Computed values

## NbW₃S₄Te₄ (Pm, no. 6), S-site Se (Se_S) (site 2 of 4), 1-in-8 replacement
HSE06+D3(BJ) results
remark: doubtful: the cells may differ in a second way, such as a distortion that only some of them made, so their differences needn't come from the stated change
density of states within about 0.4 eV of the Fermi energy: 0.236 states/eV per atom